First-principles data

Calculations on the (110) surface of CsCl-type AgCd (7.0 Å film) with PBEsol (remark: doubtful) yield a DOS near EF (about ±0.2 eV) of 0.368 states/eV per atom.

With PET-OMat-S+D3(BJ) (machine-learned potential), we obtain for CsPbBrCl2 (P4/mmm) an atomic volume of 38.1 A^3/atom.

With PET-OMAD-S+D3(BJ) (machine-learned potential), we obtain for a Zn-for-Ga substitution in gallium monosulfide (R-3m, #166) (under +2.4% of biaxial strain in the (0001) plane, 1 in 14) a substitutional energy of 0.36 eV.

Calculations on a 2D form of Al2Ga2Te2SeS with revPBE+D3 (remark: doubtful) yield an EA of 3.36 eV.

Calculations on the (11-20) surface of CuYOS (R3m, #160) (11.4 Å film) with HSEsol yield a calculated lowest direct bandgap of 2.591 eV.

With PBEsol+D3, we obtain for Cs3KNa4Se4 (P-43m, #215) (remark: doubtful: the cell and its end members may not have kept one structure) a formation energy referenced to the F-43m phases of KNaSe and CsNaSe of 5.551 meV atom⁻¹.

With PBE+D3, we obtain for the (100) surface of Au3CuSn4 (C2/m, #12) (16.1 Å film) (remark: doubtful: it includes the strain energy of another functional's geometry) a surface energy per unit area of 1.19 J m-2.

Calculations on the (100) surface of PtNiSi2 (Pmn2_1, #31) (3.5 Å film) with PBEsol yield a surface energy per unit area of 1.67 J m-2.